Computed values

## layered hexagonal (held flat) AlN with Mg on 16.7% of the cation sites and Zr on 16.7% of the cation sites, clamped to the wurtzite phase's (0001) plane at +1% biaxial strain, one quasi-random Al32Mg8Zr8N48 cell
r2SCAN+rVV10 results
remark: not checked against measurements
relative energy with respect to the wurtzite film: 194.0 meV per formula unit

## layered hexagonal (held flat) Al$_{0.75}$Sc$_{0.25}$N with O on 6.25% of anion sites and compensating vacancies on 2.08% of cation sites, Al$_{35}$Sc$_{12}$N$_{45}$O$_{3}$ SQS supercell, one configuration, coherent with wurtzite (0001) at 0% biaxial strain
r2SCAN+rVV10 results
remark: not checked against measurements
relative energy with respect to the wurtzite film: 282.9 meV per formula unit

## Be-doped layered hexagonal ZnO (8.33% of cation sites, layers held flat), Zn$_{44}$Be$_{4}$O$_{48}$ SQS supercell, one configuration, coherent with wurtzite (0001) at -2% biaxial strain
r²SCAN results
remark: not checked against measurements
relative energy with respect to the wurtzite film: 316.4 meV per formula unit

## Cd-doped layered hexagonal ZnO (8.33% of cation sites, layers held flat), Zn$_{44}$Cd$_{4}$O$_{48}$ SQS supercell, one configuration, coherent with wurtzite (0001) at +1% biaxial strain
GGA-PBEsol results
remark: not checked against measurements
relative energy with respect to the wurtzite film: 194.3 meV per formula unit

## GaN with dual cation substitution by Ca (8.33%) and Si (8.33%) in the layered-hexagonal (h-BN-type) phase, layers held planar, Ga$_{40}$Ca$_{4}$Si$_{4}$N$_{48}$ SQS supercell, one configuration, coherent with wurtzite (0001) at 0% biaxial strain
HSE06 on r2SCAN+rVV10 geometries results
remark: not checked against measurements
relative energy with respect to the wurtzite film: 552.4 meV per formula unit

## GaN with dual cation substitution by Mg (16.7%) and Zr (16.7%) in the layered-hexagonal (h-BN-type) phase, layers held planar, Ga$_{32}$Mg$_{8}$Zr$_{8}$N$_{48}$ SQS supercell, one configuration, coherent with wurtzite (0001) at 0% biaxial strain
r²SCAN results
remark: not checked against measurements
relative energy with respect to the wurtzite film: 335.4 meV per formula unit